Simulation summary

- V_Ti in a-Ti42Si8N50, avg. over sites: DFT (r2SCAN) (remark: not checked against measurements; a learned potential made the glass; other atoms move most in some hops; sites were chosen for an easy hop of the host's atom) vacancy migration barrier via a neighboring Ti atom 1.04 eV